DFT results

Task: estimate the HSE06+D3(BJ)//r²SCAN+rVV10 result for a 4-atom Mo cluster on bare Si(100), with buckled dimers (p(2×2)) (unreacted with the surface) (remark: the same calculation in r2SCAN+rVV10 missed its lab check; an atom lies within the surface; a much lower form may have been missed; rests on an intact structure that is metastable against reacting with the surface; the program warned about an electronic state; the flat form isn't level).
Answer: energy of the heaped or upright form less the flat-lying form -0.97 eV

Q: What does r²SCAN+rVV10 give for SiH2(NHtBu)2 adsorbed on bare α-quartz SiO2(0001), closed by siloxane bridges (molecular adsorption, coverage 0.70 nm⁻²)?
A: The E_def,surf is 0.00 eV, the energy cost of distorting the adsorbate from its free geometry to its adsorbed geometry is 0.03 eV, the adsorbate-surface interaction energy E_int at the adsorbed geometry is -0.59 eV and the non-local van der Waals contribution to the adsorption energy is -0.45 eV.

Q: What does r²SCAN give for 3C-SiC (F-43m) with N on 0.926% of the Si sites (4.5×10²⁰ cm⁻³) (periodic array of neutral dopants, at the undoped r2SCAN lattice, site symmetry 3m, no spin-orbit coupling) (remark: not checked against measurements)?
A: The doped-to-undoped conduction band velocity ratio at the filling level for one electron per dopant, corrected for supercell band folding is 0.91, the unfolded conduction band (CB) weight at the Fermi level for an electron density equal to the dopant density is 87 %, the N character of the conduction band at the Fermi level corresponding to one electron per dopant is 3.0 % and the projected weight of the undoped conduction band on the atom to be replaced, at the level one electron per dopant would reach is 0.6 %.

Q: What does HSE give for one F atom replacing one O atom in a-InGaZnO4 (O site originally coordinated by Ga (1.89 Å), Zn (2.02 Å) and In (2.18 Å)) (remark: a learned potential made the glass; not checked against measurements; one site in one model)?
A: The (+/-) CTL below the CBM is -1.30 eV.

Q: What does RPBE//rev-vdW-DF2 give for Co(iPr-dad)2 adsorbed on Si-terminated CoSi2(111) (iPr-dad: 1,4-diisopropyl-1,4-diazabutadiene) (remark: the same calculation in rev-vdW-DF2 missed its lab check)?
A: The adsorption energy E_ads (negative = bound) is 0.40 eV and the formation energy referenced to solid Co and gas-phase CH4, NH3 and H2 is 20.03 eV.

Q: What does r²SCAN+rVV10 give for Ti-doped polar orthorhombic HfO2 (Pca2₁) with Ti on 6.25% of cation sites (Hf30Ti2O64 SQS (one configuration), (111) film strained biaxially by +1%, collective polarization reversal, o-t-o path) (remark: the tetragonal structure is distorted)?
A: The saddle-point volume per cation site is 33.24 Å3 and the theoretical E_g (at the transition state) is 3.63 eV.

Q: What does rev-vdW-DF2 give for SiF2I adsorbed on the (110) facet of Mo5Si3 with Si as the terminating layer?
A: The sum of net atomic Bader charges over the adsorbate is -0.30 e, the adsorption-induced work function shift Δφ for a surface area of 1.01 nm² per adsorbate is 0.33 eV and the upper end of the adsorbate's harmonic vibrational spectrum is 825 cm⁻¹.

Task: estimate the harmonic transition-state theory on RPBE//rev-vdW-DF2 result for the reaction Ru(CH2CHCHCH2)(PhEt)* → Ru(cyclo[C(CHCH3)CHCHCHCHCH])(CH2CHCHCH2)* + H* on Ru(0001) precovered with 3.8 NH per nm² (1.59 nm² cell, PhEt: ethylbenzene) (remark: may be too fast, as any rise to the separated fragments isn't counted).
Answer: log10 of the reactive sticking coefficient at 300 °C, neglecting site blocking by the layer -15.7

Task: estimate the rev-vdW-DF2//r²SCAN+rVV10 result for the reaction Zn(DME)* + 2 F* → Zn vacancy + ZnF2(DME)(g) (DME = 1,2-dimethoxyethane) at a top Zn atom (originally bonded to 4 F and 1 O) on fluorinated wurtzite ZnO(10-10), with 11.9 F per nm² (1.34 nm² cell) (remark: not checked against measurements; the surface is metastable, as it has a lower form).
Answer: ΔE_des of the etch product 2.42 eV

Q: What does r²SCAN give for Sb on Y's site in cubic Y2O3 (Ia-3) (charge -2, on the Y site with 6 O at 2.25 to 2.33 Å)?
A: The average Bader charge of 2 O atoms 2.1 Å from the defect center is -1.41 e, the O Bader charge (one atom, 2.5 Å from the defect center) is -1.42 e, the O Bader charge (one atom, 2.8 Å from the defect center) is -1.44 e, the O Bader charge (one atom, 3.1 Å from the defect center) is -1.44 e, the Y Bader charge (one atom, 3.3 Å from the defect center) is 2.16 e and the average Bader charge of 2 Y atoms 3.4 Å from the defect center is 2.17 e.

Task: estimate the rev-vdW-DF2 with spin-orbit coupling result for a bilayer of WSSe (S-W-Se from the bottom) on MoSSe (S-Mo-Se from the bottom) in AbA BaB stacking (sites labeled bottom to top, uppercase for anions and lowercase for cations, strained to the same lattice parameter) (remark: not checked against measurements).
Answer: valence-band maximum (VBM) at Γ vs. vacuum above the slab -4.676 eV, VBM weight on layer 1 from the bottom 74 %, VBM weight on layer 2 from the bottom 26 %, CB edge position (0.55 of the way from the zone centre to K) vs. top vacuum level -3.696 eV, projected weight of the lowest-energy conduction band state on layer 1 from the bottom 15 % and projected weight of the lowest-energy conduction band state on layer 2 from the bottom 85 %

Q: What does a collision-limit estimate on ωB97M(2)//PBE0-D3(BJ) give for the gas-phase reaction SnMe3Ph → SnMe3 + Ph (remark: not checked against measurements)?
A: The log₁₀ of the upper-bound high-pressure-limit rate coefficient in s⁻¹ at 200 °C is -18.9, the log₁₀ of the upper-bound high-pressure-limit rate coefficient in s⁻¹ at 300 °C is -12.3 and the log₁₀ of the upper-bound high-pressure-limit rate coefficient in s⁻¹ at 400 °C is -7.7.

Task: estimate the r²SCAN result for an arsenic-on-silicon substitution (As_Si) in 4H-SiC (P63mc) (most stable configuration of each charge state) (remark: not checked against measurements).
Answer: lowest principal value of the elastic dipole tensor for q = +1, E_F = E_VBM (positive = expansive) 0.3 eV, elastic dipole tensor, middle principal component, q = +1, E_F at VBM, positive if the defect expands the lattice 4.4 eV and largest elastic dipole eigenvalue at charge +1, Fermi energy at the valence-band maximum (positive if the lattice expands) 4.4 eV

Task: estimate the GGA-PBEsol result for B33 AlZr (remark: not checked against measurements).
Answer: resistivity–mean free path product for transport along a, constant-λ approximation 7.23 ×10⁻¹⁶ Ω m², ρ₀λ product along b (constant mean free path approximation) 22.0 ×10⁻¹⁶ Ω m², ρ₀λ product along c (constant mean free path approximation) 20.6 ×10⁻¹⁶ Ω m² and direction-averaged ρ₀λ product (constant mean free path approximation) 12.9 ×10⁻¹⁶ Ω m²

Task: estimate the collision-limit rate theory on ωB97M-V//ωB97X-D3(BJ) result for the exchange reaction ZrCl4(g) + AlI3(g) → ZrCl3I(g) + AlClI2(g) (remark: not checked against measurements; no saddle was found, and the real rate may be far lower).
Answer: log10 P_rxn per collision (upper limit, 100 °C, high-P limit) -0.2, log10 P_rxn per collision (upper limit, 200 °C, high-P limit) -0.1, log10 P_rxn per collision (upper limit, 300 °C, high-P limit) -0.1 and log10 P_rxn per collision (upper limit, 400 °C, high-P limit) -0.1

Q: What does PBEsol (partly with r²SCAN force constants) + T-matrix and Boltzmann transport give for zinc in an interstitial position (Zn_i) in cubic diamond (C) (charge state q = 0) (remark: the same calculation in r2SCAN missed its lab check; rough, as it's largely extrapolated to long waves; from a small supercell, whose images affect the defect strongly)?
A: The k_L (300 K, defect conc. 1e21 cm⁻³) is 129 W m-1 K-1.